| formula | symmetry | case | theory | remark | result |
|---|---|---|---|---|---|
| bare Ru(0001) | - | C atom (in C14H16Ru; bonded to 2 C and Ru, and to Ru of the surface) of reacted Ru(EtCp)2 (split into C14H16Ru (on Ru) and 2 × H (on Ru)), coverage 0.99 per nm² | PBEsol ΔSCF on r2SCAN+rVV10 geometries | its lab check passed, but had no case like this; other products may be lower | C 1s XPS peak position on a Fermi-referenced binding-energy scale calibrated with one measured line 284.35 eV |
| ligand-exchange pathway from In(CH3)3 + BCl3 to In(CH3)2Cl + BCl2CH3 in the gas phase | - | - | r2SCAN-D4//ωB97X-D3(BJ) | not checked against measurements | enthalpy of activation at 298 K (singlet pathway, from separated reactants) 11.4 kJ mol⁻¹ |
| W (110), bare | - | reaction [C3H8N]* + HfCl4 → Cl* + [C3H8N]HfCl3* at a full inhibitor layer of trimethylamine (bound by NMe3 → C3H8N* + ½ H2; 3.4 per nm²), A = 1.48 nm² per cell | r2SCAN+rVV10 | includes a rearrangement of the surface | Hf–N distance between the reacting atoms in the transition state 2.85 Å; Hf–Cl distance between the reacting atoms in the transition state 2.72 Å; Cl–W distance between the reacting atoms in the transition state 2.63 Å |
| surface step C2H4* + O* → CH2CH* + OH* on the (211) face of iridium | - | - | harmonic transition-state theory on RPBE//rev-vdW-DF2 | - | log10 of the site-normalized forward rate constant in s⁻¹ at unit coverages, 200 °C -4.1; log10 of the site-normalized forward rate constant in s⁻¹ at unit coverages, 300 °C -1.1; log10 of the site-normalized forward rate constant in s⁻¹ at unit coverages, 400 °C 1.0; common logarithm of the rate constant of the back reaction in s⁻¹ per site, at 300 °C and unit coverages -1.6 |
| product complex of the gas-phase abstraction WH2Cp2 + OH → WHCp2 + H2O | - | S = 1/2 | PBE0-D3(BJ)//ωB97X-D3(BJ) | not checked against measurements; strong spin-orbit coupling is left out | enthalpy relative to the separated reactants at 298 K -206.9 kJ mol⁻¹ |
| amorphous In-Zn-O with In:Zn = 5:1 | - | In atom (with a share of the trapped electrons; neighbours O at 2.16, 2.19 and 2.25 Å; nearest metal In at 3.01 Å; 1.9 Å from the defect) at an O vacancy (charge 0; the missing O was bonded to 3 In; nearest metals In at 1.9 Å, In at 2.5 Å, In at 2.5 Å, In at 3.1 Å and In at 3.3 Å) | LAK on r2SCAN geometries | such values missed their lab check, which had only other elements; a learned potential made the glass; it may ionize in a larger cell | ¹¹⁵In NQCC (C_Q) -230 MHz; EFG asymmetry parameter η 0.50 |
| CrSi2-type HfSn2 | - | r²SCAN geometry | PBEsol + Boltzmann transport with a constant mean free path | the same calculation in r2SCAN missed its lab check; the mean Hall coefficient's sign depends on the scattering that is assumed | 295 K ordinary Hall coeff. (low field, B along a, − for electrons, + for holes) 1.06 ×10⁻¹⁰ m³/C; ordinary part of the weak-field Hall coefficient at 295 K for H//c (R_H < 0 if electron-like) 0.896 ×10⁻¹⁰ m³/C; orientationally averaged weak-field ordinary Hall coefficient at 295 K 1.00 ×10⁻¹⁰ m³/C |
| Mo (110), bare | - | reaction Mo(CO)6 → Mo(CO)5* + CO* at a full inhibitor layer of hexanethiol (bound by HexSH → C6H13* + S* + ½ H2; 2.6 per nm²), A = 1.54 nm² per cell | optB88-vdW//r2SCAN+rVV10 | not checked against measurements; other bonds change too; the inhibitors move aside, over an unknown barrier; the top may be a constrained point on the way into the layer | transition-state energy relative to the separated reactants 0.15 eV; TS energy on the inhibited surface relative to that on the uninhibited surface, each at its best site 4.47 eV |
| gas-phase dissociative ionization e⁻ + SiMe3(nBu) → SiMe3⁺ + nBu + 2 e⁻ | - | - | B2GP-PLYP-D3(BJ)//ωB97X-D3(BJ) | not checked against measurements | thermodynamic threshold (T = 0 K) 9.91 eV |
| the reaction Al(CH3CH(CH2)CH3)2(Me-amd)* → Al(CH3CH(CH2)CH3)2* + Me-amd* on Al/Ni-terminated NiAl(110) | - | Me-amd: N,N'-dimethylacetamidinate | rev-vdW-DF2 | this method missed its lab check | activation energy from the adsorbed reactant 0.20 eV; transition-state energy relative to the gas-phase reactant -1.33 eV |
| amorphous In-Ga-O with In:Ga = 1:1 | - | Ga atom (bonded to 5 O; 3.39 Å from the defect) at interstitial H (charge -1; as H on metal; nearest metals Ga at 1.7 Å, Ga at 2.2 Å, In at 2.3 Å, In at 2.9 Å and Ga at 3.1 Å) | r2SCAN | such values missed their lab check; a learned potential made the glass; usually not the lowest form at this charge; includes a lasting rearrangement of the glass | ⁷¹Ga QCC (C_Q) -9.3 MHz; EFG asymmetry parameter η 0.72 |
| molybdenite (molybdenum disulfide) | P6_3/mmc, #194 | Sc on the Mo site | r2SCAN+rVV10 | - | Bader charge of the Sc atom in charge state 0 1.67 e; Bader charge of the Sc atom in charge state -1 1.65 e; Bader charge of the Sc atom in charge state -2 1.64 e; Bader charge of the Sc atom in charge state -3 1.62 e |